DFT results

BiAlSe [P21/m]
functional: r2SCAN+rVV10
ionisation energy of the monolayer: 4.51 eV
electron affinity of the monolayer: 3.08 eV
geometric thickness of one layer (without vdW radii): 3.15 Å
stacking period per layer in the parent crystal: 6.01 Å
d$_{min}$ (interlayer, atom to atom): 3.74 Å

PaCrTe$_{4}$ [C2/m]
functional: r2SCAN+rVV10
ionisation energy of the monolayer: 5.63 eV
electron affinity of the monolayer: 4.65 eV
geometric thickness of one layer (without vdW radii): 3.56 Å
lattice strain on going from bulk to free-standing monolayer: 0.0 %
stacking period per layer in the parent crystal: 6.80 Å
d$_{min}$ (interlayer, atom to atom): 3.96 Å

TiICl$_{2}$ [P-1]
functional: r2SCAN+U+rVV10
ionisation energy of the monolayer: 6.50 eV
electron affinity of the monolayer: 4.78 eV
net magnetic moment of the monolayer: 1 μB per formula unit
geometric thickness of one layer (without vdW radii): 3.30 Å
stacking period per layer in the parent crystal: 6.36 Å
d$_{min}$ (interlayer, atom to atom): 3.87 Å

CrSbS$_{4}$ [C2/m]
functional: r2SCAN+rVV10
ionisation energy of the monolayer: 6.68 eV
electron affinity of the monolayer: 5.90 eV
geometric thickness of one layer (without vdW radii): 2.88 Å
stacking period per layer in the parent crystal: 5.85 Å
d$_{min}$ (interlayer, atom to atom): 3.66 Å